DFT results

DFT (PBEsol) predicts that Bi1 F6 Zn1 (R-3, rhombohedral) (+1.2% uniaxial strain parallel to [0001]) has a mean transverse strain of -0.914 %.
DFT (PBE) predicts that vanadium carbide (P-6m2, hexagonal) (biaxially strained by +2% in the (0001) plane) has a net moment of 0.31 μB per atom.
DFT-LDA gives Ag3 Au3 Sn2 (R-3m, rhombohedral) a calculated band gap of 0.00 eV.
DFT (PBEsol) gives Al2 Co1 Ni2 Ti1 (P3m1, trigonal) a density of states within about 0.2 eV of the Fermi level of 0.780 states/eV per atom.
r2SCAN meta-GGA predicts that 1T-hafnium disulfide (biaxially strained by -2% in the (0001) plane) has a calculated smallest direct gap of 1.850 eV.
DFT (PBE) predicts that Cs4 Cu6 Te5 (P31m, trigonal) has a hole mass (harmonic mean over directions) of 1.757 m_e.
DFT (PBEsol) predicts that Sb2 Sn1 Te4 (I-4m2, tetragonal) (-1% uniaxial strain parallel to [001]) has a lattice constant a of 6.118 Å, a lattice constant c of 12.07 Å, a density of 6.414 g/cm³, a mean distance to the nearest neighbour of 3.026 Å, a shortest distance from Te to its first shell of neighbours of 2.994 Å and a longest distance from Te to its first shell of neighbours of 3.059 Å. As measured, unstrained Sb2 Sn1 Te4 (trigonal, R-3m) has a density of 6.493 g/cm³ (calculated from lattice parameters).
DFT (PBE) gives ordered Sn0.25Ge0.25Si0.5O2 (P1, triclinic) (biaxially strained by -3% in the (001) plane) an energy relative to the unstrained cell of 6.883 meV/atom and a mean in-plane stress, positive in tension of -1.836 GPa.